## an N vacancy with added Cl near the interface of SiO2 on Si3N4, 1.1 Å into the amorphous SiO2 from interface 1
HISS results
remark: one site in one model; shallow levels aren't counted
energetically favored charge state with the Fermi level at the top of the valence band of amorphous Si3N4: 2 e